Simulation summary

compound & functional & interfacial work of separation [J/m^2] & minimum atom–atom distance between film and substrate [Å] & work function of Zr minus that of Ni2Ge [eV] \\
\hline
Ni2Ge (001) (Pnma) covered by Zr (10-11) (P63/mmc) & r²SCAN+rVV10 & 4.54 & 2.43 & -0.83 \\